{"formula": "amorphous In-Ga-Zn-O (In:Ga:Zn = 4:1:1)", "case": "In atom (bonded to 5 O; 2.68 Å from the defect) at interstitial H (charge +1; as a hydroxyl; nearest metals In at 2.7 Å, Ga at 2.7 Å, In at 2.7 Å, In at 2.8 Å and In at 2.9 Å)", "xc": "r²SCAN", "remark": "such values missed their lab check, which had only other elements; a learned potential made the glass", "indium-115 quadrupolar coupling C_Q [MHz]": 192, "EFG tensor asymmetry": 0.58}
{"formula": "Ge dangling-bond site (backing atoms Ge, Ge, O) with incorporated fluorine in the vicinity of the interface of Al2O3 with (001)-oriented Ge", "case": "0.2 Å into the germanium from its lower (001) interface with Al2O3 (interface 2)", "xc": "r²SCAN", "remark": "one site in one model; the site was built around H, so may be tight; a lower structure may be missing; not checked against measurements", "fluorine binding energy (positive when bound, relative to the free atom) for a charge-conserving reaction at q = 0 [eV]": 4.32, "binding energy referenced to a single F atom in vacuum (p-type limit with EF at the Ge VBM, positive for exothermic binding) [eV]": 4.26, "dissociation energy to release a free F atom with the Fermi level at midgap of Ge (positive if bound) [eV]": 4.13, "energy gained on binding a free fluorine atom when the Fermi level lies at the conduction band minimum of germanium [eV]": 4.00}
{"formula": "aqueous-phase [Al(NCS)(H2O)5]2+", "case": "octahedral, singlet, ligand bound by 1 N; ligand, in any protonation state: thiocyanate", "xc": "B3LYP-D4/C-PCM with no outer waters", "r(O–H) for the most positive H [Å]": 0.972, "E_ZPE [kJ/mol]": 361.8, "coordination number of Al": 6}
{"formula": "CH3C(CH3)O adsorbate on the silicon-terminated (111) face of TiSi2 in the C54 structure", "xc": "r²SCAN+rVV10//rev-vdW-DF2", "remark": "the same calculation in rev-vdW-DF2 missed its lab check on binding energies", "adsorption free energy in the harmonic approximation at 200 °C and 10 Pa [eV]": 0.20, "adsorption free energy in the harmonic approximation at 300 °C and 10 Pa [eV]": 0.50, "adsorption free energy in the harmonic approximation at 400 °C and 10 Pa [eV]": 0.79}
{"formula": "Si2 Zr1", "sg": "Cmcm, #63", "case": "hop of a host Zr atom into an adjacent Zr vacancy, hop length 3.67 Å, hop vector (0, 0, -1) in units of the lattice vectors a, b, c", "xc": "PBEsol + a wind-force scattering model", "remark": "the same calculation in r2SCAN missed its lab check; its sign is often wrong in transition metals", "electron-wind coefficient K = Z*_wind ρ for current along the jump (negative for a push along the electron flow) [micro-ohm cm]": -296}
{"formula": "α-GeSe", "case": "N dopant on a Se site (N_Se)", "xc": "HSE", "remark": "not converged with the cell's size; a charge may not be stable; not checked against measurements", "0–0 transition energy for electron capture starting from charge state 0 [eV]": 1.20, "Franck–Condon shift for electron capture at charge 0 [eV]": 0.38, "mean phonon energy Eph for capture of an electron by the 0 charge state [meV]": 34, "lower bound on the Huang–Rhys factor S for electron capture in charge state 0": 11.0, "classical barrier for nonradiative electron capture in the 0 charge state [eV]": 0.45, "peak photon energy emitted if electron capture by the 0 charge state is radiative [eV]": 0.82}
{"formula": "gaseous TiF3(NH2)", "case": "name: amidotrifluorotitanium", "xc": "CCSD(T)//ωB97X-D3(BJ)", "remark": "not checked against measurements; a large triples correction", "first VDE of the corresponding monoanion [eV]": 1.91}
{"formula": "pristine Ru(0001) slab", "case": "band of the twist of NH2 bonded to N and Ru (mixed with the rock of NH2 bonded to N and Ru; one mode per cell) at the reacting site after the step N2H4 → NHNH2* + H* (N2H4 dissociates at a bond to H), slab model with a cell area of 1.0 nm²", "xc": "GGA-PBEsol", "remark": "not checked against measurements; the product may have lower forms", "IR band intensity per simulation cell (electric field along the surface normal) [km/mol]": 0.0}
{"formula": "gas-phase addition reaction of WOF4 with N2H4 giving W(NH2NH)(OH)F4", "xc": "PBE0-D3(BJ)//ωB97X-D3(BJ)", "remark": "not checked against measurements", "enthalpy of activation at 298 K (singlet pathway, from separated reactants) [kJ/mol]": 29.6}
{"formula": "clean (110)-oriented RuAl surface", "case": "surface Ru atom (bonded to H, 6 Al and 4 Ru; level with the adsorbate-free surface's top heavy atom) beside intact adsorbed AlEt3, adsorbed at an areal density of 1.00/nm²", "xc": "r²SCAN on r²SCAN+rVV10 geometries", "net Bader charge of the ruthenium atom in the ground state [e]": -1.72, "net Bader charge of the core-ionized ruthenium atom, core-hole charge included [e]": -1.55}
{"formula": "pristine copper (111) substrate", "case": "C atom (bonded to 2 O and C) of intact adsorbed EtCOOH, adsorbed at an areal density of 1.14/nm²", "xc": "RPBE ΔSCF on r²SCAN+rVV10 geometries", "remark": "not checked against measurements", "C 1s core-level shift vs. C bonded to 2 O and C in gaseous propanoic acid (adsorbate-free surface work function added) [eV]": -2.52}
{"formula": "wurtzite AlN", "sg": "P63mc", "case": "Al on N's site, charge +1, spin 3/2, about C3v symmetry, nucleus: Al with 4 N at 1.88 to 2.12 Å and 4 Al at 2.39 to 2.61 Å, 2.39 Å from the atom with the most spin", "xc": "DD-PBE0 on HSE06 geometries", "aluminum-27 nuclear quadrupole coupling eQV_zz/h [MHz]": 9.13, "net spin within the atom's Voronoi cell [electrons]": 0.134}
{"formula": "gas-phase dissociation TiMeCl3⁺ → TiCl3 + CH3⁺", "xc": "ωB97M-V//ωB97X-D3(BJ)", "remark": "not checked against measurements", "energy of dissociation at 0 K [eV]": 1.88}
{"formula": "pseudomorphic Au/Mo(100)", "xc": "rev-vdW-DF2", "remark": "the same calculation in r2SCAN+rVV10 missed its lab check on wetting", "per-atom energy of deposited monolayer 1 relative to the unstrained bulk metal (negative if the film wets the substrate) [eV]": -0.82, "formation energy per atom of monolayer 2 relative to the unstrained bulk metal [eV]": -0.01, "formation energy per atom of monolayer 3 relative to the unstrained bulk metal [eV]": 0.04, "change in surface energy on adding the first monolayer, relative to the bulk metal [J/m^2]": -1.33, "energy released per atom on forming the first monolayer from free gas-phase atoms (positive if exothermic) [eV]": 4.19, "burial energy per atom of the first monolayer, below the substrate's top layer [eV]": 2.23}
{"formula": "amorphous form of In2O3", "case": "H atom (neighbours In at 1.74 Å (which has 4 O); nearest O at 2.66 and 2.75 Å) at an O vacancy holding two H (charge 0; as two H on metals; the missing O was bonded to 4 In; nearest metals In at 2.1 Å, In at 2.4 Å, In at 2.7 Å, In at 2.8 Å and In at 3.5 Å)", "xc": "LAK on r²SCAN geometries", "remark": "such values missed their lab check, which had only other elements; a learned potential made the glass; includes a lasting rearrangement of the glass", "NQCC C_Q for ²H [MHz]": 0.055, "EFG tensor asymmetry": 0.26}
{"formula": "methylated amorphous SiO2 with 2.8 Si-CH3/nm² and 1.4 OH/nm² (model of SiOCH)", "case": "reaction [C4H9O3P]H* + MoCl5 → [C4H9O3P]MoCl4* + HCl at a full inhibitor layer of butylphosphonic acid (bound by BuPO3H2 + OH* → PC4H10O3* + H2O; 0.7 per nm²), A = 1.45 nm², P = 10 Pa", "xc": "transition-state theory on r²SCAN+rVV10", "remark": "not checked against measurements; a chelated product may be lower; one patch of a glass that a learned potential made; the slab may have a lower form; with estimated vibrations", "log10 of the net rate per site in s⁻¹ at 250 °C, for this reaction in the absence of competing ones": 2.1, "log10 of the net rate per site in s⁻¹ at 400 °C, for this reaction in the absence of competing ones": 2.2, "log10 of the net rate per site in s⁻¹ at 550 °C, for this reaction in the absence of competing ones": 2.0}
{"formula": "elementary step MoO* → Mo* + O* on Mo(110) in the presence of 7.1 preadsorbed C* per nm²", "case": "periodic surface cell of 1.12 square nanometres", "xc": "RPBE//rev-vdW-DF2", "remark": "the surface itself rearranges; the layer rearranges into a higher form than its reference, and a lower one may exist; the layer has a lower arrangement that the search missed; the search may have missed a lower arrangement of the layer; may include a further rebuilding of the surface; only an estimate, as no saddle converged", "forward activation barrier from the adsorbed reactant [eV]": 0.96}
{"formula": "the transition state in the aqueous cleavage of the Ge-H bond of Ge(SiH3)3-H (a cluster model of SiGe) by HF", "case": "3 further explicit waters, etchant at 1 mol/L, direct path with no adduct; at this point: Ge-F forms, Ge-H breaks and H transfer", "xc": "ωB97M-V/SMD//B3LYP-D4", "WBI(Ge–H_leaving)": 0.45, "partial charge on the central Ge from IAO population analysis [e]": 0.15, "IAO charge on the leaving H [e]": -0.21, "Ge-F Wiberg bond order (forming bond)": 0.25}
{"formula": "surface formed by adsorbing HF on bare GaAs(110) at an areal density of 4.4 nm⁻²", "case": "in-plane supercell area: 1.35 nm2", "xc": "HSE06//r²SCAN+rVV10", "remark": "r2SCAN+rVV10 missed its lab check on level shifts", "vacuum level offset between the modified and unmodified surfaces (modified minus unmodified), referenced to the bulk-like region of the slab [eV]": 1.10}
{"formula": "2×1-reconstructed clean Si(001) surface at +1.5% biaxial in-plane strain", "case": "reaction SiH2Cl2(g) → SiHCl2* + H* (dissociative adsorption) at the two atoms of one dimer (bare Si and bare Si), 2.44 nm² simulation cell", "xc": "transition-state theory on r²SCAN+rVV10", "remark": "this method missed its lab check on barriers", "log10 of the rate constant in s⁻¹ from the adsorbed state at 800 °C": 11.6, "log10 of the rate constant in s⁻¹ from the adsorbed state at 1000 °C": 11.6}
{"formula": "Si2 V1", "sg": "P6_222, #180", "case": "suspended (0001)-oriented film, 0.84 nm in thickness,, 4 ML thick", "xc": "PBEsol on rescaled r²SCAN geometries", "largest atomic moment, m_max [Bohr magnetons]": 1.02, "lowest signed atom-resolved magnetic moment (positive along the largest moment) [Bohr magnetons]": -0.01, "sum of local magnetic moments per 12-atom cell [Bohr magnetons]": 2.24}
{"formula": "cluster of 5 Au atoms on the bare GaN(10-10) surface", "case": "lowest-energy structure found, unreacted with the surface", "xc": "r²SCAN+rVV10", "remark": "this method missed its lab check; a larger cell may hold a lower, longer shape", "binding energy per atom relative to isolated adatoms (positive = bound) [eV]": 0.78, "detachment energy of one atom to an isolated adatom [eV]": 0.96, "energy per metal atom referenced to the bulk phase of the metal [eV]": 0.74, "average energy per atom needed to remove all atoms of the cluster from the surface to vacuum as free atoms [eV]": 3.08, "E_3 + E_2 − EN (adsorbed clusters, N the total number of atoms) [eV]": 0.81}
{"formula": "amorphous In-Ga-Zn-O (In:Ga:Zn = 2:1:3)", "case": "Zn atom (bonded to 5 O; 2.94 Å from the defect) at interstitial H (charge +1; as a hydroxyl; nearest metals Zn at 2.5 Å, In at 2.7 Å, In at 2.7 Å, In at 2.7 Å and Zn at 2.9 Å)", "xc": "LAK on r²SCAN geometries", "remark": "such values missed their lab check; a learned potential made the glass; includes a lasting rearrangement of the glass", "C_Q(⁶⁷Zn) [MHz]": 14.2}
{"formula": "a-Al2O3 (7.2 OH/nm²)", "case": "bis(ethylcyclopentadienyl)ruthenium adsorbed on a full inhibitor layer of acetic acid (bound by AcOH + OH* → C2H3O2* + H2O; 5.4 per nm²), less one molecule per cell,, A = 1.11 nm², P = 10 Pa", "xc": "transition-state theory on optB88-vdW//r²SCAN+rVV10", "remark": "not checked against measurements; one patch of a glass that a learned potential made; the reference layer relaxed to a lower form; the slab has a lower form; with estimated vibrations", "log10 θ_mol,eq (fractional, non-reactive) at 250 °C": -4.0}